Simulation summary

α-GaN, interstitial Ti atom, charge +3, spin 1/2, about Cs symmetry, nucleus: Ga with 4 N at 1.93 to 2.05 Å, 4.2 Å from the atom with the most spin, mean of 2 alike; r²SCAN on HSE06 geometries (remark: the isotropic part lacks core polarization; in a test radical the isotropic part was over 25% off the all-electron value); ⁶⁹Ga isotropic hyperfine coupling: -3.29 MHz; Ga-69 dipolar hyperfine constant A_dip (A∥ = A_iso + 2A_dip): -0.37 MHz